compound	case	functional	remark	isotropic hyperfine parameter a(⁶⁹Ga) [MHz]	⁶⁹Ga anisotropic hyperfine parameter b (A∥ = a + 2b) [MHz]
hexagonal GaN	nitrogen antisite on the gallium site, charge -2, spin 1, about C1 symmetry, nucleus: Ga with 4 N at 1.91 to 1.93 Å, 1.91 Å from the atom with the most spin	PBEsol on HSE06 geometries	the state is in doubt; the ground state is unsure; the isotropic part lacks core polarization	218	16.3